Computed values

| crystal | case | functional | remark | quadrupole coupling C_Q of ¹⁷O [MHz] |
|---|---|---|---|---|
| amorphous InGaZnO₄ quenched at 270 K/ps | O atom (bonded to 2 In and 1 Ga; 2.60 Å from the defect) at interstitial H (charge +1; as a hydroxyl; nearest metals Ga at 2.5 Å, In at 2.7 Å, Zn at 3.0 Å, In at 3.2 Å and Ga at 3.6 Å) | LAK on r2SCAN geometries | such values missed their lab check; a learned potential made the glass | 4.80 |